Computed values

Mo2N (001)/GaGeTe (0001) interface by r2SCAN+rVV10 -> closest atomic contact across the interface 2.85 Å, interfacial dipole shift -0.343 eV
Pb(001) on HfO2(001) (baddeleyite structure) by r2SCAN+rVV10 (remark: this method failed a lab check: a work of adhesion's change between two substrates) -> reversible work per unit area to separate the interface into two free surfaces 0.460 J/m², work of adhesion (limited to the metal's work of cohesion) 0.455 J/m², contact angle θ 91.4 deg